Crystal & Symmetry & Theory & Formation energy [eV/atom] \\
\hline
tetragonal CdCaPF & P4/nmm & LDA & -1.87 \\